Computed values

Crystal, Symmetry, Case, Method, Remark, Result
HfF4(100) facet, -, "reaction Hf(CH3)3* + F* + Al(CH3)3(g) → Hf(CH3)4* + AlF(CH3)2(g) at a top Hf atom (originally bonded to 6 F), simulation cell with a 1.52 nm² cross-section parallel to the surface", ωB97M-V//r2SCAN+rVV10, not checked against measurements, ΔE_uptake of the ligand 0.87 eV
transition state for the insertion reaction MoO2Br2 + SiF2 → MoO2(SiBrF2)Br in the gas phase, -, S = 0 pathway, ωB97X-D3(BJ), -, unsigned imaginary frequency ν_i 65 cm⁻¹; sum of Hirshfeld charges on the atoms of the first reactant 0.05 e
"(001) face of silicon (2×1 structure, rest of the surface covered with H)", -, "band of the symmetric Ge-H stretch of GeH3 bonded to Ge (one mode per cell) at the reacting site before the step GeH3* → GeH* + H2(g) (at the two atoms of one dimer (Ge-GeH3 and Ge-H)), cell covering 2.4 square nanometres", DFT-PBEsol, -, harmonic frequency 2062 cm⁻¹
β-Ga2O3, "C2/m, monoclinic", "Va_Ga–Va_O center, most favourable atomic arrangement for each defect charge", DFT-r2SCAN, the supercell may bias an open shell's anisotropy; not checked against measurements, lowest eigenvalue of the elastic dipole tensor in charge state 0 (positive for lattice expansion) -9.5 eV; intermediate eigenvalue of the elastic dipole tensor in charge state 0 (positive for lattice expansion) -6.3 eV; maximum eigenvalue of the elastic dipole tensor P_ij for q = 0 (positive = expansive) 1.8 eV
"dried amorphous SiO2, with strained, exposed Si and 1.4 free OH per nm²", -, "N atom (bonded to 2 C and Hf) of intact adsorbed HfCp(NMe2)3, coverage 0.69 per nm²", r2SCAN ΔSCF on r2SCAN+rVV10 geometries, "not checked against measurements; one small patch, and a learned potential made the glass; the surface is metastable, as it has a lower form; partly dissociated, with a bond stretched by over 18%", "ΔE_B(N 1s) relative to N bound to one Hf and 2 C in gaseous (C5H5)Hf[N(CH3)2]3 1.59 eV; N 1s BE shift (initial-state only, vs. N bound to 2 C and Hf in CpHf(NMe2)3 gas) 2.34 eV; final-state component of the N 1s CLS vs N bonded to 2 C and Hf in HfCp(NMe2)3(g) -0.75 eV"
"initially bare Al(110), after adsorbing 17.8 H per nm²", -, 0.90 nm² cell, r2SCAN+rVV10, "a rebuilt layer, which a real surface needn't reach", "average Bader charge, before surface modification, on surface Al atoms that receive 4 added H -0.07 e; pre-modification average Al–Al back-bond distance (bonds that remain unbroken) at surface Al sites that bind 4 added H 2.791 angstrom; mean Al–Al back-bond length after modification, intact back bonds of surface Al bonded to 4 added H 2.852 angstrom"
HfO2, "Pca2_1, orthorhombic", point defect Ta_i, DFT-HSE06, -, Ta–O nearest-neighbour bond length for charge +5 1.90 angstrom; Ta–O nearest-neighbour bond length for charge +4 1.92 angstrom; Ta–O nearest-neighbour bond length for charge +3 1.97 angstrom; Ta–O nearest-neighbour bond length for charge +2 2.03 angstrom; Ta–O nearest-neighbour bond length for charge +1 2.09 angstrom; Ta–O nearest-neighbour bond length for charge -1 2.13 angstrom
rutile TiO2, P42/mnm, "Zn on Ti's site, charge 0", DFT-r2SCAN, such values missed their lab check, "initial-state O 1s core-level binding-energy shift relative to the perfect crystal, averaged over 2 atoms 2.0 Å from the defect center (3rd highest value among 3 site types at that distance) -0.14 eV; O 1s binding-energy shift from the defect-free crystal in the initial-state approximation (average of 2 atoms 2.0 Å from the defect center, 2nd highest shift of 3 distinct groups at that distance) -0.02 eV; initial-state O 1s ΔBE referenced to the defect-free host (1 atom, distance to defect center 2.0 Å, algebraic maximum over 3 nonequivalent sites at that distance) 0.05 eV; initial-state chemical shift of the oxygen 1s binding energy for one atom 2.9 Å from the centre of the defect, referenced to the perfect lattice 1.97 eV; initial-state ΔE_B(O 1s), defective minus perfect crystal, for a single atom 3.3 Å from the defect centre (lower signed value of 2 site types there) 0.00 eV; O 1s BE(defective) − BE(pristine), initial state only, single atom, higher-valued of 2 kinds of site at 3.3 Å from the defect centre 0.09 eV"
isolated neutral Kr–W atom pair, -, "lowest state found, referenced to the free atoms", scalar-relativistic PBE0, not checked against measurements, interatomic potential at 0.8 Å 556.1 eV; interatomic potential at 0.9 Å 347.1 eV; interatomic potential at 1 Å 222.1 eV
bare Cu(111), -, "tetraisopropoxohafnium adsorbed on a full inhibitor layer of butanethiol (bound by BuSH → C4H9S* + ½ H2; 6.1 per nm²), 1.48 nm² cell, gas at 10 Pa", transition-state theory on r2SCAN+rVV10, not checked against measurements; with estimated vibrations, "lg θ_eq for molecular adsorption at 250 °C, with no reactions considered -10.3"
amorphous Al2O3 with 7.2 OH per nm², -, "Mo(CO)6 adsorbed on a full inhibitor layer of hexafluoroacetylacetone (enol) (bound by Hhfac + OH* → C5HO2F6* + H2O; 2.7 per nm²), less one molecule per cell,, 1.11 nm² cell, gas at 10 Pa", transition-state theory on rev-vdW-DF2//r2SCAN+rVV10, not checked against measurements; one patch of a glass that a learned potential made; the slab has a lower form; with estimated vibrations, "lg θ_eq for molecular adsorption at 250 °C, with no reactions considered -10.0"
otherwise H-covered Ge(110), -, "reaction SiH4(g) → SiH3* + H* (dissociative adsorption) at two bonded surface atoms (bare Ge and bare Ge), 1.36 nm² cell", r2SCAN+rVV10, not checked against measurements, "adsorption energy before reaction, E(adsorbed) − E(separated) -0.29 eV; energy change on going from the separated reactants to the product -1.62 eV"
amorphous phase of In2O3, -, "reaction In-O + H2O → In-OH + H-O of one molecule with one In-O bond, attack on the In of one InO5 unit, at a 2.07 Å bond selected for a low-lying TS and product, leaving O shared by 3 In at 90° and 143° to that bond", PBE0-D3(BJ) on r2SCAN+rVV10 geometries, not checked against measurements; a learned potential made the glass; other bonds change too; the search is unsure in glasses with a metal, ΔE(free molecule + empty glass → pre-reaction complex) 0.20 eV
reaction Rh(EtCp)(chd)* + O* → Rh(cyclo[CH2CHCHCHCHCH])(EtCp)* + OH* on Rh(111), -, "chd: 1,3-cyclohexadiene", rev-vdW-DF2, this method puts whole depositions too far uphill, "surface reaction energy ΔE, each adsorbate in its own cell -1.97 eV"
RhCl(CO)2 + H2O2 → Rh(OOH)(CO)2 + HCl (gas-phase protonolysis), -, -, ωB97X-D3(BJ), -, "Rh-O distance (new bond, first product) 1.97 angstrom; Rh–O Mayer bond order in the first product (new bond) 0.87; first product's Hirshfeld charge on rhodium 0.22 e; r_H–Cl (new bond in product 2) 1.28 angstrom; Mayer bond order of the new H-Cl bond in the second product 0.99"
gaseous AuCl⁻, -, "doublet, anion of: gold monochloride", ωB97X-D3(BJ), -, zero-point energy correction 0.015 eV; harmonic vibrational frequency 242 cm⁻¹
amorphous InGaZnO4 of low density (5.53 g/cm³), -, -, DFT-HSE06, "a learned potential made the glass; this method's gaps are too narrow, to judge by measurements; larger cells give narrower gaps", computed E_g (incl. band tails) 2.52 eV
"bare cubic TaN(100), distorted", -, "C atom (bonded to 3 H and N; one of 4 alike) of intact adsorbed SiMe2(NMe2)2, coverage 0.65 per nm²", r2SCAN on r2SCAN+rVV10 geometries, "the thin slab distorts; the surface is metastable, as it has a lower form; partly dissociated, with a bond stretched by over 18%; the hole is probably overscreened in this small cell", Bader charge of C with the core hole (hole charge included) -0.82 e; Bader electron gain ΔN of the adsorbate in response to core ionization (overestimates the transferred charge) 0.44
amorphous Si3N4 with 4.3 NH2 and 4.3 NH per nm², -, "bis(acetylacetonato)dioxomolybdenum adsorbed on a full inhibitor layer of acetic acid (bound by AcOH + NH2* → C2H3O2* + NH3; 4.3 per nm²), 1.16 nm² cell", r2SCAN+rVV10, not checked against measurements; one patch of a glass that a learned potential made; the slab has a lower form, E_ads of the molecule (negative = bound) -1.04 eV
Ru, "P6_3/mmc, hexagonal", "Br bound to a monovacancy, Br adjacent to 12 Ru", DFT-r2SCAN, -, minimum Br-Ru distance 2.52 angstrom; distance from Br to the nearest ideal Ru lattice site (vacant) 0.26 angstrom
uncoated TiN(100) substrate, -, "ordered monolayer of the phosphonic acid C11H25O3P (R-PO(OH)2 → RPO3H* + ½ H2, R = undecyl), molecular coverage 4.48 nm⁻², 2 per periodic cell", BEEF-vdW on rev-vdW-DF2 geometries, this kind of calculation missed its lab check; such changes were mostly too negative, work function shift ΔΦ on coating 0.52 eV
4H-SiC (P63mc) with Sn on 1.56% of the C sites (7.6×10²⁰ cm⁻³), -, "periodic array of neutral dopants, site beside 4 Si (hexagonal), at the undoped r2SCAN lattice, site symmetry 3m, no spin-orbit coupling", DFT-r2SCAN, "not checked against measurements; another form is close in energy, and other methods may prefer it", Ω_cell × rms electron–dopant matrix element M_kk′ for k and k′ 1.18 Å⁻¹ apart at 0.00 eV from the band edge 92 eV Å³
(31-42) twin boundary in hexagonal close-packed osmium, -, -, PBEsol + Landauer transport, the same calculation in r2SCAN missed its lab check, areal resistance 1.35 fΩ m²; mean reflection coefficient for electrons 63.0 %; Landauer G/A 0.4656 ×10¹⁵ S/m²
isolated neutral Si–Te atom pair, -, "lowest state found, referenced to the free atoms", scalar-relativistic ωB97M-V, not checked against measurements, interatomic potential at 1.2 Å 55.54 eV; interatomic potential at 1.3 Å 37.02 eV; interatomic potential at 1.4 Å 23.80 eV; interatomic potential at 1.5 Å 14.29 eV; interatomic potential at 1.6 Å 7.544 eV; interatomic potential at 1.8 Å -0.294 eV
Ta4N3, "I4/mmm, tetragonal", "tungsten diffusion via vacancies, atomically ordered alloy, impurity substituting for tantalum and paired with a vacant tantalum site", DFT-r2SCAN, not checked against measurements, solute–vacancy binding energy (positive = attractive) 0.09 eV
an isolated pair of neutral Y and La atoms, -, "lowest electronic state found, relative to the separate atoms", scalar-relativistic CCSD(T), not checked against measurements, interatomic potential at 0.9 Å 406.9 eV; interatomic potential at 1 Å 272.5 eV; interatomic potential at 1.1 Å 185.4 eV; interatomic potential at 1.2 Å 126.1 eV; interatomic potential at 1.3 Å 86.68 eV; interatomic potential at 1.4 Å 58.96 eV
a Ga dangling bond (backed by three N) near the interface of Si3N4 on the polar faces of GaN, -, "0.6 Å into the GaN from interface 1, the Ga face, (0001), of GaN against Si3N4, total charge 0, reaction: Ga-H + H′2 → Ga-H′ + HH′", DFT-r2SCAN, one path at one site in one model; not checked against measurements, E(initial) w.r.t. isolated passivated site (q = 0) + gas-phase H2 0.82 eV; transition-state energy relative to the isolated neutral passivated site and gas-phase H2 1.99 eV; energy of the final configuration relative to an isolated uncharged passivated centre and one H2 molecule in vacuum 0.82 eV
amorphous Si36F8O68 representing fluorosilicate glass (SiOF) with 7 at.% F, -, "reaction Si-O + H2 → Si-H + H-O of one molecule with one Si-O bond, one bond picked for low TS energy, r = 1.62 Å, attacked Si coordination: 1 F + 3 O, leaving O coordination: 2 Si, angle at leaving atom: 122°", r2SCAN on r2SCAN+rVV10 geometries, the same calculation in r2SCAN+rVV10 missed its lab check on reaction energies; the glass is a bond-switching model, overall reaction energy from the free gas molecule and guest-free glass to the product (negative if downhill) 1.24 eV
clean Mo(110), -, "C atom (bonded to H and 2 C, and to Mo of the surface; one of 2 alike) of intact adsorbed RuCp2, adsorbed at an areal density of 0.89/nm²", r2SCAN ΔSCF on r2SCAN+rVV10 geometries, "its lab check passed, but had no case like this; partly dissociated, with a bond stretched by over 18%", "C 1s BE (vs. E_F, one-point calibration to experiment) 283.84 eV"
zincblende GaSb, -, point defect H_i, DFT-HSE06, -, H–Sb nearest-neighbour bond length for charge +1 1.75 angstrom
the gas-phase ion-pair formation e⁻ + ZnEt2(OH2) → ZnEt(OH2)⁺ + C2H5⁻ + e⁻, -, -, r2SCAN-D4//ωB97X-D3(BJ), not checked against measurements, 0 K thermochemical threshold energy 8.63 eV
"P21/c ZrO2 with 12.5% of the cations replaced by Sc, charge-balanced by O vacancies at 3.12% site concentration", -, "no applied stress, one SQS realization with cell contents Zr28Sc4O62", r2SCAN+rVV10, -, Born effective charge Z* of Sc (average) 3.91 e; Born effective charge Z* of Zr (average) 5.23 e; Born effective charge Z* of O (average) -2.61 e